DFT results

r²SCAN run on CuGe2Hf in P4/nmm, no. 129, Ti-for-Hf substitution (Ti(Hf)), site fraction 1/8 finished: ΔE_sub = 0.38 eV
rev-vdW-DF2 run on Au4CaMgY2 in R-3m, no. 166, Cd-for-Ca substitution (Cd(Ca)), site fraction 1/4 (remark: doubtful: it includes the strain energy of another functional's geometry) finished: ΔE_sub = 0.59 eV
r²SCAN run on Si3Y5 in P6_3/mcm, no. 193, Pb-for-Y substitution (Pb(Y)) (8-fold site), site fraction 1/30 finished: ΔE_sub = 1.80 eV
optPBE-vdW run on pentatitanium trisilicide in P6_3/mcm, no. 193, Bi-for-Ti substitution (Bi(Ti)) (8-fold site), site fraction 1/30 (remark: doubtful: it includes the strain energy of another functional's geometry) finished: ΔE_sub = 4.60 eV
r²SCAN run on chalcopyrite zinc tin diarsenide, Mo-for-Sn substitution (Mo(Sn)), site fraction 1/8 finished: ΔE_sub = 1.58 eV
r²SCAN run on Ag2AlS4Tl in I-4, no. 82, In-for-Al substitution (In(Al)), site fraction 1/4 finished: ΔE_sub = 1.41 eV
HSE run on CuLa3S7Si in P6_3, no. 173, Se-for-S substitution (Se(S)) (site 3 of 3), site fraction 1/28 finished: ΔE_sub = 0.45 eV
r2SCAN+D3(BJ)+SOC run on Cd2SeTe2Zn in Cm, no. 8, Br-for-Se substitution (Br(Se)), site fraction 1/6 (remark: doubtful: it includes the strain energy of another functional's geometry) finished: ΔE_sub = 1.13 eV
GGA-PBEsol run on CaGe2Rh in C2/m, no. 12, Cu-for-Rh substitution (Cu(Rh)), site fraction 1/8 finished: ΔE_sub = 0.94 eV
PET-OMat-S (machine-learned potential) run on AgInSe2 in R-3m, Mn substituting for Ag, 1 in 7 finished: ΔE_sub = -0.47 eV
vdW-DF3-opt1 run on Ca2PtPdSn4 in Amm2, Ag substituting for Pd, 1 in 4 (remark: doubtful: it includes the strain energy of another functional's geometry) finished: ΔE_sub = 1.26 eV
r²SCAN run on Ti2TaRu4Al in R3m, Sc substituting for Ta, 1 in 4 finished: ΔE_sub = 0.18 eV